Simulation summary

Calculations on O-doped InAlP2 (P4̅m2), 1.56% O_P, 3.4×10²⁰ cm⁻³ (long-range-ordered alloy, regularly spaced neutral dopants, constrained to the pristine r2SCAN cell, no SO coupling) with DFT-r2SCAN (remark: not checked against measurements) yield a calculated mean energy of the lowest majority-spin impurity band in the gap (above the valence band edge) of 0.46 eV, a calculated bottom of the lowest majority-spin impurity band in the gap (above the valence band edge) of 0.26 eV, a calculated top of the lowest majority-spin impurity band in the gap (above the valence band edge) of 0.52 eV, a filling of the lowest majority-spin impurity band in the gap of 100 %, a share on O of the lowest majority-spin impurity band in the gap of 11 % and a share on O's neighbors of the lowest majority-spin impurity band in the gap of 40 %.
With LAK on r2SCAN geometries, we obtain for the P-4m2 phase of GaAlAs2 with oxygen substituted for 1.56% of its arsenic atoms (3.4×10²⁰ dopants per cm³) (ordered alloy, periodic array of neutral dopants, at the undoped r2SCAN lattice, site symmetry mm2, no spin-orbit coupling) (remark: not checked against measurements; another form is close in energy, and other methods may prefer it) a calculated mean energy of the lowest majority-spin impurity band in the gap (above the valence band edge) of 0.83 eV, a calculated bottom of the lowest majority-spin impurity band in the gap (above the valence band edge) of 0.58 eV, a calculated top of the lowest majority-spin impurity band in the gap (above the valence band edge) of 0.92 eV, a filling of the lowest majority-spin impurity band in the gap of 100 %, a share on O of the lowest majority-spin impurity band in the gap of 9 % and a share on O's neighbors of the lowest majority-spin impurity band in the gap of 43 %.
With HSE06 on r2SCAN geometries, we obtain for SrTiO3 in the cubic Pm-3m structure with 12.5% of the Ti atoms replaced by Mo (2.1×10²¹ cm⁻³) (periodic dopants in the neutral charge state, lattice vectors of the r2SCAN-relaxed undoped host, spin-orbit effects omitted) (remark: not checked against measurements; its carriers are neither clearly free nor bound) a calculated mean energy of the lowest majority-spin impurity band in the gap (above the valence band edge) of 2.35 eV, a calculated bottom of the lowest majority-spin impurity band in the gap (above the valence band edge) of 1.87 eV, a calculated top of the lowest majority-spin impurity band in the gap (above the valence band edge) of 2.51 eV, a filling of the lowest majority-spin impurity band in the gap of 100 %, a share on Mo of the lowest majority-spin impurity band in the gap of 63 % and a share on Mo's neighbors of the lowest majority-spin impurity band in the gap of 17 %.